DFT results

When the (201) surface of Ca3MgTe4 (Cmmm) is calculated with DFT-r2SCAN, the ionization potential is 4.97 eV.
When tetragonal ThPtAl6 (P4/mmm, No. 123) is calculated with DFT-r2SCAN, the magnetic moment is 0.00 μB/atom.